Calculated properties

reaction Rh(C2H4)2(acac)* → Rh(C2H4)(acac)* + C2H4* on Rh(211) precovered with 11.2 B per nm², 1.78 nm² cell, acac: acetylacetonate by harmonic transition-state theory on r2SCAN+rVV10//rev-vdW-DF2 (remark: the same calculation in rev-vdW-DF2 missed its lab check on clean surfaces' barriers; DFT didn't follow the whole path; the slab's lower magnetic state isn't used; may be too fast, as any rise to the separated fragments isn't counted) → log10 of the forward rate constant in s⁻¹ at 200 °C 10.1, log10 of the forward rate constant in s⁻¹ at 300 °C 10.6, log10 of the forward rate constant in s⁻¹ at 400 °C 11.1, log10 of the reaction probability per gas-surface collision at 300 °C 0.0